First-principles data

Q: What does DFT (r2SCAN) give for B diffusion along the Σ3 (110) twist grain boundary in bcc W (remark: this method missed its lab check)?
A: The segregation energy from its most stable site in bulk W (negative if bound) is -1.65 eV.